Within DFT-r2SCAN, Ir4NdCsSi4 in P4mm, tetragonal is found to have a shear modulus μ of 33 GPa and an elastic modulus of 83 GPa.